First-principles data

* beta-trisilicon tetranitride, complex formed by a H interstitial defect and substitutional Ti on the Si site, net spin 1 μB at charge 0 and 0 μB at charge -1, in a metastable form at charge -1: DD-r2SCAN + one-dimensional multiphonon theory with HSE06 coupling (remark: a lower electronic state was found; such values missed their lab check badly, and real capture can be far faster) σ<sub>n</sub>(T = 300 K) for direct multiphonon capture of an electron at a defect of charge 0 3.7e-15 cm²
* 4H-carborundum (P6<sub>3</sub>mc), complex formed by a C vacancy and substitutional Al on the Si site, on the hexagonal site of C and the quasi-cubic site of Si, net spin 0 μB at charge +1 and 1 μB at charge 0, in a metastable form at charge +1: HSE06 + one-dimensional multiphonon theory (remark: from an extrapolated curve; other routes probably dominate; such values missed their lab check badly, and real capture can be far faster) σ<sub>n</sub>(T = 300 K) for direct multiphonon capture of an electron at a defect of charge +1 2.4e-16 cm², σ<sub>n</sub>(T = 150 K) for direct multiphonon capture of an electron at a defect of charge +1 2.9e-16 cm², σ<sub>n</sub>(T = 450 K) for direct multiphonon capture of an electron at a defect of charge +1 3.1e-16 cm², nonradiative electron capture coefficient at room temperature, direct multiphonon emission, for a center initially in charge state +1 4.8e-09 cm³/s, E<sub>σ</sub> for electron capture near 300 K, initial charge state q = +1 0.01 eV
* c-diindium trioxide, complex formed by an In vacancy and substitutional Zn on the In site, on the In site with 6 O neighbours at a mean 2.18 Å and the In site with 6 O neighbours at a mean 2.19 Å, net spin 4 μB at charge +2 and 3 μB at charge +1: DD-r2SCAN + one-dimensional multiphonon theory with HSE06 coupling (remark: the same atoms are lower as another defect; the spin is unsure; from an extrapolated curve; other routes probably dominate; such values missed their lab check badly, and real capture can be far faster) σ<sub>n</sub>(T = 300 K) for direct multiphonon capture of an electron at a defect of charge +2 1.1e-18 cm²
* aluminium nitride (AlN), complex formed by a N vacancy and substitutional Si on the Al site, net spin 1 μB at charge -1 and 0 μB at charge -2, in a metastable form at charge -1: HSE06 + one-dimensional multiphonon theory (remark: one charge is never the lowest (negative U); such values missed their lab check badly, and real capture can be far faster) σ<sub>n</sub>(T = 300 K) for direct multiphonon capture of an electron at a defect of charge -1 2.6e-18 cm², σ<sub>n</sub>(T = 150 K) for direct multiphonon capture of an electron at a defect of charge -1 6.4e-19 cm², σ<sub>n</sub>(T = 450 K) for direct multiphonon capture of an electron at a defect of charge -1 4.7e-18 cm², nonradiative electron capture coefficient at room temperature, direct multiphonon emission, for a center initially in charge state -1 5.6e-11 cm³/s, E<sub>σ</sub> for electron capture near 300 K, initial charge state q = -1 0.04 eV
* monoclinic hafnium(IV) oxide, complex formed by substitutional Si on the Hf site and substitutional C on the O site, on the O site with 4 Hf neighbours at a mean 2.20 Å, net spin 1 μB at charge -1 and 0 μB at charge -2: r2SCAN + one-dimensional multiphonon theory with HSE06 coupling (remark: one charge is never the lowest (negative U); the host also self-traps holes; other routes probably dominate; such values missed their lab check badly, and real capture can be far faster) direct multiphonon-emission cross section for valence-band hole capture at room temperature, q = -2 8.3e-23 cm²
* rutile (titanium(IV) oxide), substitutional Os on the Ti site, net spin 2 μB at charge +2 and 3 μB at charge +1: HSE06 + one-dimensional multiphonon theory (remark: depends on the cell's size; the host also self-traps holes; from an extrapolated curve; depends on where the coupling is taken; such values missed their lab check badly, and real capture can be far faster) direct multiphonon-emission cross section for valence-band hole capture at room temperature, q = +1 8.8e-18 cm², direct multiphonon-emission cross section for valence-band hole capture at 150 K, q = +1 8.5e-18 cm², direct multiphonon-emission cross section for valence-band hole capture at 450 K, q = +1 1e-17 cm², hole capture coefficient C<sub>p</sub> at room temperature by direct multiphonon capture, initial charge state +1 6.3e-11 cm³/s, local Arrhenius activation energy of the cross-section for capturing a hole at charge +1, near 300 K 0.01 eV
* A-lanthanum sesquioxide, substitutional C on the O site, net spin 1 μB at charge +5 and 0 μB at charge +4, in a metastable form at charge +4: HSE06 + one-dimensional multiphonon theory (remark: one charge is never the lowest (negative U); an unsure charge correction; other routes probably dominate; such values missed their lab check badly, and real capture can be far faster) σ<sub>n</sub>(T = 300 K) for direct multiphonon capture of an electron at a defect of charge +5 9.7e-18 cm², σ<sub>n</sub>(T = 150 K) for direct multiphonon capture of an electron at a defect of charge +5 2.6e-18 cm², σ<sub>n</sub>(T = 450 K) for direct multiphonon capture of an electron at a defect of charge +5 4.7e-17 cm², nonradiative electron capture coefficient at room temperature, direct multiphonon emission, for a center initially in charge state +5 1.1e-10 cm³/s, E<sub>σ</sub> for electron capture near 300 K, initial charge state q = +5 0.09 eV
* zinc monoxide (ZnO), substitutional Cu on the Zn site, net spin 2 μB at charge +1 and 1 μB at charge 0: HSE06 + one-dimensional multiphonon theory (remark: the carrier changes its orbital on the way; such values missed their lab check badly, and real capture can be far faster) direct multiphonon-emission cross section for valence-band hole capture at room temperature, q = 0 9.4e-16 cm², direct multiphonon-emission cross section for valence-band hole capture at 150 K, q = 0 4.5e-16 cm², direct multiphonon-emission cross section for valence-band hole capture at 450 K, q = 0 1.4e-15 cm², hole capture coefficient C<sub>p</sub> at room temperature by direct multiphonon capture, initial charge state 0 8.4e-09 cm³/s, local Arrhenius activation energy of the cross-section for capturing a hole at charge 0, near 300 K 0.03 eV
* ordered Hf<sub>0.5</sub>Zr<sub>0.5</sub>O<sub>2</sub> (Pc), substitutional C on the O site, on the O site with 2 Hf + 2 Zr neighbours at a mean 2.19 Å, net spin 0 μB at charge +4 and 1 μB at charge +3, in a metastable form at charge +4: HISS + one-dimensional multiphonon theory with HSE06 coupling (remark: it has rearranged away from the named sites; from an extrapolated curve; other routes probably dominate; such values missed their lab check badly, and real capture can be far faster) σ<sub>n</sub>(T = 300 K) for direct multiphonon capture of an electron at a defect of charge +4 3.7e-20 cm²
* elemental silicon (Si), complex formed by a Te substitutional and a C substitutional, net spin 1 μB at charge +1 and 0 μB at charge 0: r2SCAN + one-dimensional multiphonon theory with HSE06 coupling (remark: from an extrapolated curve; other routes probably dominate; such values missed their lab check badly, and real capture can be far faster) σ<sub>n</sub>(T = 300 K) for direct multiphonon capture of an electron at a defect of charge +1 8.6e-18 cm²
* corundum (aluminum(III) oxide), Al self-interstitial, net spin 0 μB at charge +3 and 1 μB at charge +2: DD-r2SCAN + one-dimensional multiphonon theory with HSE06 coupling (remark: one charge is never the lowest (negative U); from an extrapolated curve; other routes probably dominate; near or past the s-wave limit, so it only shows fast capture; such values missed their lab check badly, and real capture can be far faster) σ<sub>n</sub>(T = 300 K) for direct multiphonon capture of an electron at a defect of charge +3 4.2e-13 cm²
* monoclinic gallium sesquioxide, complex formed by an O vacancy and substitutional C on the O site, on the O site with 3 Ga neighbours at a mean 1.91 Å and the O site with 4 Ga neighbours at a mean 2.01 Å, net spin 1 μB at charge +1 and 0 μB at charge 0, in a metastable form at charge +1: DD-r2SCAN + one-dimensional multiphonon theory with HSE06 coupling (remark: one charge is never the lowest (negative U); other routes probably dominate; depends on where the coupling is taken; such values missed their lab check badly, and real capture can be far faster) σ<sub>n</sub>(T = 300 K) for direct multiphonon capture of an electron at a defect of charge +1 1.9e-17 cm²